{"compound": "Fe2CoNiB2", "space_group": "Fmm2", "method": "MACE-MPA-0 (machine-learned potential)", "cell volume per atom [Å³/atom]": 8.9}